G0W0+BSE run on AgC6F5 (pentafluorophenylsilver) (space group Cmcm), shear strain of +1.12% between the [001] and [100] directions finished: energy of the lowest bright exciton = 4.101 eV, refractive index at 589 nm with excitons = 1.833
HSE06+BSE run on C4H16Cl6N2Pt (space group Immm) (remark: doubtful: the result may have an error that comes from the set-up or the analysis) finished: energy of the lowest bright exciton = 2.720 eV
HSE06+BSE run on C7H5P (space group Pc), +0.5% uniaxial strain along [010] finished: energy of the lowest bright exciton = 2.822 eV
G0W0+BSE run on nitronium nitrate (dinitrogen pentoxide) finished: energy of the lowest bright exciton = 4.594 eV, refractive index at 589 nm with excitons = 1.566
G0W0+BSE run on Ca3Ga2O6 (space group I4/mmm) (remark: doubtful: the differences between the cells may be largely numerical noise or rounding) finished: energy of the lowest bright exciton = 3.400 eV, onset of strong absorption (10 per μm) = 3.299 eV